Computed values

At the HSE level, the (11-20) surface of KOsF6 [R-3] (3.8 Å film) shows an electron affinity of 5.17 eV.

At the HSE level, CuNb2O6(100) surface [P-1] (7.3 Å film) (remark: not the ground state) shows a net magnetic moment of 0.11 μB/atom.